DFT results

Calculations on Re solute at the Σ9(114)[1-10] STGB in bcc W (solute on the W site 1.3 Å away from the interface plane, boundary area of 0.85 nm² per solute atom) with r2SCAN meta-GGA (remark: this method missed its lab check) yield a ΔE_seg (bulk W substitutional reference, negative = exothermic segregation) of -0.54 eV.